DFT results

Rh3La4 [R-3m]; r2SCAN; plasma energy ħω_p 3.09 eV; Fermi-surface rms average of vF 5.21 ×10⁵ m/s; ρλ 28.6 ×10⁻¹⁶ Ω m²; minimum plasma frequency 2.65 eV; ωp,max 3.29 eV; resistivity–mean free path product along the best axis 25.5 ×10⁻¹⁶ Ω m²
Pt3Pd3Mn2 [Pmmm]; r2SCAN; Mn spin moment magnitude (with SOC) 4.11 μ_B; Pd spin moment magnitude (with SOC) 0.19 μ_B